formula	symmetry	case	theory	remark	result
Mg2ZnSnO4	C2/m	-	MS2	doubtful: it includes the strain energy of another functional's geometry	E_f -1.75 eV atom⁻¹
Hg₅ZnS₄TeSe	Pm	-	r2SCAN meta-GGA	-	V/N 26.9 A^3/atom
PdAuAg2Ga6	P2	-	SCAN+rVV10	-	density of states N(E) averaged over approximately E_F ± 0.2 eV 0.313 states/eV per atom
Al4SeS3	Cm	-	PET-MAD-S 1.6+D3(BJ) (machine-learned potential)	-	E_f -1.00 eV atom⁻¹
Mg₂MnTeO₆	P1	++− spin pattern	DFT (PBEsol)	-	average nearest-neighbor distance ⟨d_NN⟩ 1.985 angstrom
Ti₃CrTe₆	R3̄	-	DFT (PBEsol)	-	E_f -0.62 eV atom⁻¹
Hf₃Co₂Pt₂Si₅	Pmm2	-	MACE-MPA-0 (machine-learned potential)	-	V/N 16.7 A^3/atom
Ti₂SnN	P6₃/mmc	-	r2SCAN meta-GGA	-	unit-cell parameter a 3.157 angstrom; cell length c 13.43 angstrom; ρ 6.542 g/cm^3; average nearest-neighbor distance ⟨d_NN⟩ 2.315 angstrom
Ta₃Ru₄Cu	Pmmm	ε_[001] = +1%, uniaxial	DFT (PBEsol)	-	V/N 14.9 A^3/atom
TiMnFePt	Pmmm	ε_[001] = -2.4%, uniaxial	DFT (PBEsol)	-	maximum first-shell Fe–neighbour separation r_max 2.742 angstrom; strain averaged over the two transverse directions 0.902 %
Ta₆W	C2/m	+1.5% equibiaxial strain in (010)	r2SCAN meta-GGA	-	maximum first-shell W–neighbour separation r_max 2.811 angstrom; out-of-plane strain normal to (010) -1.674 %
RuFe₂AlC	P4/mmm	-	PBEsol+SOC	-	theoretical electronic band gap 0.00 eV